Computed values

crystal & system & theory & remark & reaction energy (electronic) [eV] & reaction free energy at 200 °C with each gas at 1 bar [eV] & reaction free energy at 300 °C with each gas at 1 bar [eV] & reaction free energy at 400 °C with each gas at 1 bar [eV] \\
\hline
reaction 1/2 [RhCl(PF3)2]2(g) + 1/4 N2H4(g) → Rh(s) + 2 PF3(g) + 1/4 N2(g) + HCl(g) & - & rev-vdW-DF2 & this method missed its lab check, putting depositions too far uphill & 1.00 & -1.10 & -1.48 & -1.85 \\
the reaction Ru(PhEt)(chd)(g) + 22 O3(g) → Ru(s) + C6H6(g) + 8 CO2(g) + 22 O2(g) + 6 H2O(g) & PhEt: ethylbenzene, chd: 1,3-cyclohexadiene & rev-vdW-DF2 & this method missed its lab check, putting depositions too far uphill & -74.85 & -84.32 & -86.36 & -88.35 \\
reaction Ti(N(CH3)2)4(g) + 13 AlH(CH3)2(g) → Al3Ti(s) + 4 Al(N(CH3)2)(CH3)2(g) + 6 Al(CH3)3(g) + 13/2 H2(g) & - & RPBE//rev-vdW-DF2 & this method missed its lab check, putting depositions too far uphill & -6.68 & -6.36 & -6.37 & -6.38 \\
the reaction NbH3Cp2(g) + 4 SiH3N(CH3)2(g) → NbSi2(s) + 2 cyclo[CH(SiH3)CHCHCHCH](g) + 4 CH3NCH2(g) + 13/2 H2(g) & - & r2SCAN+rVV10//rev-vdW-DF2 & this method missed its lab check, putting depositions too far uphill & 6.00 & 0.44 & -0.53 & -1.52 \\
Mo(PF3)6 (g) + 18 H2 (g) = Mo (s) + 6 PH3 (g) + 18 HF (g) & - & r2SCAN+rVV10//rev-vdW-DF2 & this method missed its lab check, putting depositions too far uphill & 12.74 & 8.36 & 7.22 & 6.12 \\
reaction Ru(Me-amd)2(CO)2(g) + 3 [Al(N(CH3)2)3]2(g) → RuAl6(s) + 2 CH3CHNCH3(g) + 9 HN(CH3)2(g) + 9 CH3NCH2(g) + CH2NH(g) + HCN(g) + 2 CO(g) & Me-amd: N,N'-dimethylacetamidinate & rev-vdW-DF2 & this method missed its lab check, putting depositions too far uphill & 23.51 & 6.11 & 2.80 & -0.48 \\
reaction 1/2 Co2(CO)8(g) + 6 SiH2Cl2(g) → CoSi2(s) + 4 SiHCl3(g) + 4 CO(g) + 4 H2(g) & - & rev-vdW-DF2 & this method missed its lab check, putting depositions too far uphill & 1.29 & -2.17 & -2.81 & -3.45 \\
reaction 3 Mo(PF3)6(g) + 4/3 SiH3Cl(g) → Mo3Si(s) + 1/3 SiCl4(g) + 18 PF3(g) + 2 H2(g) & - & rev-vdW-DF2 & this method missed its lab check, putting depositions too far uphill & 7.68 & -5.94 & -8.49 & -11.00 \\
reaction Ir(CH2CHCHCH2)Cp(g) → Ir(s) + 9/2 C2H2(g) + H2(g) & - & RPBE//rev-vdW-DF2 & this method missed its lab check, putting depositions too far uphill & 8.19 & 4.14 & 3.41 & 2.68 \\
reaction Ni(iPr-dad)2(g) + Al(CH3CH(CH2)CH3)3(g) → NiAl(s) + 8 CH3CCH(g) + 4 HCN(g) + 23/2 H2(g) & iPr-dad: 1,4-diisopropyl-1,4-diazabutadiene & optB88-vdW//rev-vdW-DF2 & this method missed its lab check, putting depositions too far uphill & 26.24 & 7.31 & 4.08 & 0.83 \\
reaction Ti(N(CH3)2)2Cl2(g) + 4 SiHCl3(g) → TiSi2(s) + 2 SiCl4(g) + 2 CH3NCH2(g) + 6 HCl(g) & - & r2SCAN+rVV10//rev-vdW-DF2 & this method missed its lab check, putting depositions too far uphill & 8.13 & 4.73 & 4.12 & 3.49 \\
the reaction Ta(N(CH3)2)5(g) + 4 SiH2I2(g) → TaSi2(s) + 2 SiI4(g) + 5 HCN(g) + 13/2 H2(g) + 5 CH4(g) & - & rev-vdW-DF2 & this method missed its lab check, putting depositions too far uphill & 5.76 & -4.29 & -6.09 & -7.89 \\
reaction 2 Rh(CH2CHCH2)3(g) + 9 AlH3(N(CH3)3)(g) → Rh2Al9(s) + 9 N(CH3)3(g) + 9 C2H4(g) + 21/2 H2(g) & - & optB88-vdW//rev-vdW-DF2 & this method missed its lab check, putting depositions too far uphill & -3.61 & -15.15 & -17.46 & -19.76 \\
the reaction 2 RhAl(s) + RhF6(g) → 2 AlF3(s) + 3 Rh(s) & - & RPBE//rev-vdW-DF2 & this method missed its lab check, putting depositions too far uphill & -13.90 & -12.70 & -12.48 & -12.25 \\
reaction RuH2(PF3)4(g) + SiH3CH3(g) → RuSi(s) + 4 PF3(g) + 2 H2(g) + CH4(g) & - & RPBE//rev-vdW-DF2 & this method missed its lab check, putting depositions too far uphill & 0.13 & -3.47 & -4.15 & -4.83 \\
the reaction Ni(iPr-dad)2(g) + 3 Al(N(CH3)2)3(g) → NiAl3(s) + 3 HN(CH3)2(g) + 6 CH3CCH(g) + 10 HCN(g) + 31/2 H2(g) & iPr-dad: 1,4-diisopropyl-1,4-diazabutadiene & r2SCAN+rVV10//rev-vdW-DF2 & this method missed its lab check, putting depositions too far uphill & 37.38 & 11.05 & 6.53 & 1.99 \\
the reaction 4 CoSi(s) + Co(CH2CHCH2)(CO)3(g) → 5/2 Co2Si(s) + 3/2 SiO2(s) + 19/4 C(s) + 5/4 CH4(g) & - & rev-vdW-DF2 & this method missed its lab check, putting depositions too far uphill & -8.73 & -8.06 & -7.93 & -7.79 \\
the reaction Ir(acac)(CO)2(g) + [Al(N(CH3)2)3]2(g) → IrAl(s) + Al(N(CH3)2)2(acac)(g) + 2 HN(CH3)2(g) + 2 CH3NCH2(g) + 2 CO(g) & acac: acetylacetonate & RPBE//rev-vdW-DF2 & this method missed its lab check, putting depositions too far uphill & 1.05 & -3.24 & -4.05 & -4.86 \\
reaction TaCp(CO)4(g) + 3 Al(CH3)3(g) → Al3Ta(s) + CpH(g) + 5/2 C2H4(g) + 4 CO(g) + 4 CH4(g) & - & RPBE//rev-vdW-DF2 & this method missed its lab check, putting depositions too far uphill & 1.87 & -2.32 & -3.14 & -3.95 \\
reaction 2 Ni(CH2CHCH2)Cp(g) + SiHCl3(g) + 3 H2(g) → Ni2Si(s) + 2 CpH(g) + 2 CH3CHCH2(g) + 3 HCl(g) & - & rev-vdW-DF2 & this method missed its lab check, putting depositions too far uphill & -1.36 & -2.12 & -2.34 & -2.55 \\
the reaction Ir(acac)3(g) + 9/2 Al(CH3)2Cl(g) → IrAl3(s) + 3/2 AlCl3(g) + 3 CH2CCHCCH(g) + 6 CO(g) + 27/2 H2(g) + 3 CH3(g) & acac: acetylacetonate & r2SCAN+rVV10//rev-vdW-DF2 & this method missed its lab check, putting depositions too far uphill & 28.56 & 11.25 & 8.37 & 5.47 \\
reaction 2 Co(iPr-amd)2(g) + 9 Al(N(CH3)2)3(g) → Co2Al9(s) + 17 CH3CHCH2(g) + 35 HCN(g) + 93/2 H2(g) & iPr-amd: N,N'-diisopropylacetamidinate & r2SCAN+rVV10//rev-vdW-DF2 & this method missed its lab check, putting depositions too far uphill & 91.59 & 17.00 & 4.27 & -8.53 \\